Ge(100)-(2×1), with one OH and one H on each dimer, and every OH on the same side of the row, removal of one surface atom as GeH(g), 1.28 nm² cell
functional: r2SCAN+rVV10
remark: not checked against measurements; an upper bound
lowest removal energy found among the sites, with any ligands supplied by the surface: 5.63 eV